Formula & Space group & Case & Theory & Remark & Result \\
\hline
BP & No. 216 & C solute atom at an P lattice site, coherent TB on (111),, ortho-twin, in the -1 charge state & r2SCAN (VASP) & - & Bader charge of C (on the site nearest the fault plane) -1.9 e; shortest C-B distance (on the site nearest the fault plane) 1.714 Å; displacement of C off its site (on the site nearest the fault plane) 0.01 Å; Bader charge of C (far from the fault) -2.0 e; shortest C-B distance (far from the fault) 1.716 Å; displacement of C off its site (far from the fault) 0.00 Å \\
4H-SiC & No. 186 & V$_{\mathrm{C}}$-Ti$_{\mathrm{Si}}$ associate, 4H polytype, charge +2, on the C site with 4 Si at 1.88 to 1.90 Å and the Si site with 4 C at 1.88 to 1.89 Å, atom: C with 3 Si at 1.88 Å and 1 Ti at 2.00 Å, 2.0 Å from the defect & r²SCAN & the vacancy's electrons may be shared out unevenly & Bader charge of C (ground state) -2.43 e; change in the Bader charge of C (from the perfect crystal) 0.30 e \\
pristine p(2×2)-reconstructed Ge(100) with buckled dimers & - & C atom (bonded to H, 2 C and Pt) of intact adsorbed Pt(MeCp)Me3, θ = 0.78 nm⁻² & r2SCAN on r2SCAN+rVV10 geometries & partly dissociated, with a bond stretched by over 18%; at best metastable, as a reacted form is lower & Bader charge of C (ground state) -0.06 e \\
bare Si(100), with buckled dimers (p(2×2)) & - & C atom (in C4H10N; bonded to 3 H and C; one of 2 alike) of reacted SiH2(NEt2)2 (split into C4H12NSi (on Si) and C4H10N (on Si)), coverage 0.42 per nm² & r2SCAN on r2SCAN+rVV10 geometries & other products may be lower & Bader charge of C (ground state) -0.04 e; Bader charge of C (with the core hole, counting its charge) -1.09 e; adsorbate's gain of Bader electrons with the core hole (which overstates the charge transfer) 0.19; range of the initial-state C 1s shifts over the like atoms (highest less lowest) 0.23 eV \\